First-principles data

Calculations on HfZrGe2O8 (space group P422) with r²SCAN+rVV10 (remark: doubtful) yield a directional harmonic mean hole mass ⟨1/mh*⟩⁻¹ of 2.071 mₑ.
Calculations on an ultrathin sheet of ordered InSe0.5S0.5 (space group Pm) (layer number N = 1) with r²SCAN+D3(BJ) (remark: doubtful) yield a directional harmonic mean hole mass ⟨1/mh*⟩⁻¹ of 4.044 mₑ.
With rev-vdW-DF2, we obtain for GeBiSbTe4 (space group C2/m) a directional harmonic mean hole mass ⟨1/mh*⟩⁻¹ of 0.078 mₑ.
With r²SCAN+D3(BJ), we obtain for an ultrathin sheet of PbO (space group Pmn21) (4L) a directional harmonic mean hole mass ⟨1/mh*⟩⁻¹ of 2.428 mₑ.